Simulation summary

## CaIr2Sn2 in Cmme, Sr substituting for Ca, 1 in 6
DFT-r2SCAN results
substitution energy: -0.09 eV

## SnCuHf in P6$_3$mc, No. 186, titanium substitutional on hafnium, 1 in 12
DFT-r2SCAN results
substitution energy: 0.18 eV

## Sr5Pb3F in Fmmm, P substituting for F, 1 in 4
DFT-r2SCAN results
remark: doubtful: a label or description may not fit the structure that was computed
substitution energy: 5.30 eV

## CuSbTe in P2$_1$3, No. 198, sulfur substitutional on tellurium, 1 in 8
PET-OMAD-S (machine-learned potential) results
substitution energy: -0.16 eV

## rock salt CdSe, tellurium substitutional on selenium, 1 in 27
DFT (LDA) results
remark: doubtful: it includes the strain energy of another functional's geometry
substitution energy: 0.52 eV

## PtN2 in Pa-3, Zr substituting for Pt, 1 in 8
SCAN results
remark: doubtful: it includes the strain energy of another functional's geometry
substitution energy: -2.03 eV

## langasite-type Ca$_3$Al$_3$Si$_2$NbO$_{14}$, gallium substitutional on aluminum, 1 in 6
DFT (LDA) results
remark: doubtful: it includes the strain energy of another functional's geometry
substitution energy: 3.12 eV

## RbICl in P-1, Ba substituting for Rb, 1 in 10
DFT-r2SCAN results
substitution energy: -2.20 eV

## FeAl3Si2 in Pbcn, Ga substituting for Al (10-fold site), 1 in 12
vdW-DF-C09 results
remark: doubtful: it includes the strain energy of another functional's geometry
substitution energy: 0.26 eV

## Cs2AcYS4 in P2/m, As substituting for S (next to 2 Ac and 1 Y), 1 in 16
DFT-PBEsol results
substitution energy: 3.30 eV

## Zn$_3$CdSe$_2$Te$_2$ in Pmm2, No. 25, arsenic substitutional on selenium (next to 4 Zn), 1 in 8
optB86b-vdW results
remark: doubtful: it includes the strain energy of another functional's geometry
substitution energy: 1.73 eV

## orthorhombic SiAs$_2$, indium substitutional on silicon (site 1 of 2), 1 in 16
r2SCAN+D3(BJ) results
substitution energy: 0.84 eV

## beta-WB, silver substitutional on tungsten, 1 in 14
DFT-HSE06 results
substitution energy: 3.30 eV

## La5Ru3Ga2 in I213, Pb substituting for Ga, 1 in 8
N12 results
remark: doubtful: it includes the strain energy of another functional's geometry
substitution energy: 0.75 eV

## Cu2OCl2 in Fddd, P substituting for O, 1 in 6
DFT-PBEsol results
substitution energy: 1.41 eV

## Al$_4$B$_2$As$_3$Sb$_3$ in Cm, No. 8, tin substitutional on antimony (site 2 of 3), 1 in 9
DFT-HSE06 results
remark: doubtful: it includes the strain energy of another functional's geometry
substitution energy: 1.04 eV

## ZnGeO$_3$ in Pnma, No. 62, magnesium substitutional on germanium, 1 in 8
r2SCAN+D3(BJ) results
remark: doubtful: it includes the strain energy of another functional's geometry
substitution energy: 1.42 eV

## L12 MnNi3 in Pm-3m, Cr substituting for Ni, 1 in 24
DFT-r2SCAN results
substitution energy: 1.32 eV

## LaLuCu2O2Se2 in P4mm, Sb substituting for Se (site 2 of 2), 1 in 8
optB88-vdW results
remark: doubtful: it includes the strain energy of another functional's geometry
substitution energy: 2.03 eV

## RuSrBa$_2$O$_6$ in I4/m, No. 87, nitrogen substitutional on oxygen (6-fold site), 1 in 24
DFT-r2SCAN results
remark: not the ground state
substitution energy: 3.70 eV

## SnPbO$_3$ in R$\bar{3}$, No. 148, bismuth substitutional on tin, 1 in 8
r2SCAN+rVV10 results
substitution energy: 3.28 eV

## Mn$_5$MgO$_8$ in I$\bar{4}$m2, No. 119, rhenium substitutional on manganese (site 1 of 2), 1 in 10
SCAN results
remark: not the ground state; doubtful: it includes the strain energy of another functional's geometry
substitution energy: 5.47 eV

## InYSe$_3$ in R3m, No. 160, arsenic substitutional on selenium (next to 1 In), 1 in 21
MACE-MPA-0+D3(BJ) (machine-learned potential) results
substitution energy: 1.79 eV

## Al$_3$NiPtRu in P4mm, No. 99, lead substitutional on platinum, 1 in 4
DFT-r2SCAN results
substitution energy: 4.78 eV

## TaZrC$_2$ in R$\bar{3}$m, No. 166, titanium substitutional on zirconium, 1 in 8
PET-OMat-S (machine-learned potential) results
substitution energy: 0.32 eV

## GaZn$_2$ in I4/mmm, No. 139, cadmium substitutional on gallium, 1 in 9
SevenNet-l3i5 (machine-learned potential) results
substitution energy: 0.05 eV

## orthorhombic PtSi in Pnma, Sn substituting for Pt, 1 in 16
PET-OMat-S (machine-learned potential) results
substitution energy: 3.48 eV

## Ba$_4$N$_2$FBr in R$\bar{3}$m, No. 166, arsenic substitutional on nitrogen, 1 in 8
DFT-r2SCAN results
substitution energy: -0.47 eV

## Zn$_4$Cd$_2$SeTe$_5$ in P1, No. 1, boron substitutional on zinc (site 1 of 4), 1 in 8
r2SCAN+D4+SOC results
substitution energy: 3.61 eV

## Al$_2$Co$_2$RhIrTi$_2$ in P$\bar{4}$m2, No. 115, niobium substitutional on titanium, 1 in 8
SevenNet-l3i5 (machine-learned potential) results
substitution energy: 1.13 eV

## GeBi$_2$Te$_4$ in R$\bar{3}$m, No. 166, tantalum substitutional on germanium, 1 in 4
rVV10 results
substitution energy: 1.77 eV

## SnPd$_5$Si in P4/mmm, No. 123, zinc substitutional on silicon, 1 in 4
PET-OMat-S (machine-learned potential) results
substitution energy: 1.51 eV